Simulation summary

cadmium zinc selenide Cd3ZnSe4 (Cm, no. 8), (010) facet, t_film = 6.3 Å | HSE06@PBE | ionization potential: 6.42 eV
alpha-cristobalite SiO2 (P41212), (001) surface, 7.1 Å film | HSE06 | ionization potential: 9.37 eV [measured: SiO2 (amorphous): ionisation energy = 9.4 eV]
scandium oxide Sc2O3 (R-3c, no. 167), (0001) facet, t_film = 4.7 Å | PBEsol | ionization potential: 3.96 eV
Janus SnSSe (P3m1, no. 156), sheet, 3 monolayers | PBE+D3(BJ) (remark: doubtful) | ionization potential: 5.65 eV
Ga2NP (P3m1), (11-20) surface, 7.1 Å film | PBEsol | ionization potential: 5.38 eV
Pb2SnSe2Te(010) surface (Imm2, no. 44), t_film = 6.2 Å | PBE | ionization potential: 4.11 eV
Si3CGe2(100) surface (Imm2, no. 44), t_film = 9.0 Å | PBE | ionization potential: 4.82 eV
Si3C2Ge(100) surface (Imm2, no. 44), t_film = 9.4 Å | PBEsol | ionization potential: 5.31 eV